Computed values

- β-Ga2O3 (C2/m), Ni on Ga's site, on the Ga site with 6 O neighbours at a mean 2.00 Å, net spin 1 μB at charge 0 and 2 μB at charge -1: DD-r2SCAN + one-dimensional multiphonon theory with HSE06 coupling (remark: the host also self-traps holes; from an extrapolated curve; other routes probably dominate; such values missed their lab check badly, and real capture can be far faster) direct multiphonon capture cross-section at 300 K (hole capture at charge -1) 3.1e-16 cm²
- m-hafnium oxide, boron at an interstitial site, total magnetic moment 1 μB for q = 0 and 0 μB for q = -1: HISS + one-dimensional multiphonon theory with HSE06 coupling (remark: one charge is never the lowest (negative U); one vibration describes it poorly; near or past the s-wave limit, so it only shows fast capture; such values missed their lab check badly, and real capture can be far faster) direct multiphonon capture cross-section at 300 K (electron capture at charge 0) 1.9e-13 cm²
- monoclinic zirconia, osmium substitutional on zirconium, overall spin moment 1 μB when the defect charge is -3, 0 μB when it is -4, metastable arrangement when it is -3: HSE06 + one-dimensional multiphonon theory (remark: one charge is never the lowest (negative U); the repulsion is overstated; such values missed their lab check badly, and real capture can be far faster) direct multiphonon capture cross-section at 300 K (electron capture at charge -3) 3.9e-20 cm², direct multiphonon capture cross-section at 150 K (electron capture at charge -3) 1.1e-21 cm², direct multiphonon capture cross-section at 450 K (electron capture at charge -3) 2e-19 cm², direct multiphonon capture coefficient at 300 K (electron capture at charge -3) 2.6e-13 cm³/s, activation energy of the capture cross-section near 300 K (electron capture at charge -3) 0.12 eV
- diamond cubic Si (Fd-3m), Te on Si's site next to a vacancy of Si, net spin 1 μB at charge +1 and 2 μB at charge 0: HISS + one-dimensional multiphonon theory with HSE06 coupling (remark: the spin is unsure; the carrier changes its orbital on the way; from an extrapolated curve; other routes probably dominate; such values missed their lab check badly, and real capture can be far faster) direct multiphonon capture cross-section at 300 K (electron capture at charge +1) 6.3e-18 cm²